Simulation summary

According to r2SCAN, Hf2Rh5Pt (Pbam) has a formation energy of -0.87 eV per atom.
At the r2SCAN level, KMnN2 (Cmce) shows a formation energy of -0.37 eV per atom.
According to r2SCAN, Ag3Au12In (P-6m2) has a formation energy of -0.07 eV per atom.
At the r2SCAN level, ordered Ba3Sr0.25Ca0.75Ru2O9 (P-3m1) shows a formation energy of -2.36 eV per atom.